Q: What does MACE-MPA-0 (machine-learned potential) give for FePtNi2 [Pmmm] (+1.6% biaxial strain in the (001) plane)?
A: The energy relative to the unstrained cell is 6.768 meV/atom and the mean in-plane stress, positive in tension is 5.373 GPa.

Task: estimate the PET-OMat-S (machine-learned potential) result for Ni [Fm-3m].
Answer: shear modulus (Hill average) 93.11 GPa, Young's modulus (Hill average) 242.9 GPa, elastic constant C11 283.7 GPa, elastic constant C12 168.2 GPa and elastic constant C44 128.3 GPa
Experiment gives Ni (Fm-3m) a shear modulus of 80 GPa, a Young's modulus of 199.5 GPa (soft), a C11 of 244 GPa (fcc, single crystal), a C12 of 147 GPa (cubic, single crystal, 298 K) and a C44 of 123.5 GPa (fcc, single crystal, 300 K).

Task: estimate the DFT-PBE result for KAg2PS4 [I-42m].
Answer: bulk modulus 37 GPa

Q: What does DFT (LDA) give for WSn2S3Se3 [P3m1]?
A: The volume is 21.3 Å³/atom.

Q: What does DFT-PBE give for Cd3S2Se [P2/m]?
A: The density of states within about 0.4 eV of the Fermi level is 0.090 states/eV per atom.

Q: What does DFT (LDA) give for GeSiO4 [P21] (+3% biaxial strain in the (001) plane)?
A: The mean in-plane stress, positive in tension is 1.231 GPa.

Task: estimate the DFT (LDA) result for In7AlP6As2 [Pm].
Answer: density 4.906 g/cm³, mean distance to the nearest neighbour 2.486 Å, lattice constant a 7.126 Å, lattice constant b 4.123 Å, lattice constant c 13.65 Å and β of the conventional cell 100.0 °

Task: estimate the DFT-PBE result for InMnO3 [P63/mmc] (no spin).
Answer: density of states within about 0.2 eV of the Fermi level 0.898 states/eV per atom

Task: estimate the DFT-PBE result for Ru2Nb3N5 [R-3m] (at 6 GPa).
Answer: lattice constant a 3.192 Å, lattice constant c 34.71 Å, density 8.959 g/cm³, mean distance to the nearest neighbour 2.145 Å, shortest distance from N to its first shell of neighbours 2.075 Å and longest distance from N to its first shell of neighbours 2.232 Å

Q: What does DFT-r2SCAN give for fluorite-type SnO2?
A: The formation energy is -1.62 eV/atom.
As measured, SnO2 (tetragonal, P42/mnm) has a formation enthalpy of -577.63 kJ/mol, or -1.9956 eV/atom (298 K).

Task: estimate the HSE06@PBE result for beta-GaS [P63/mmc] (+1.5% uniaxial strain along [1-100]).
Answer: calculated smallest direct gap 2.401 eV
In experiments on unstrained GaS (P63/mmc), the smallest direct gap is 2.83 eV (single crystal, 298 K, peak position, possibly excitonic, reflection peak).

Q: What does HSE06@PBE give for Cs2RbAsBr6 [Fm-3m]?
A: The calculated smallest direct gap is 3.708 eV.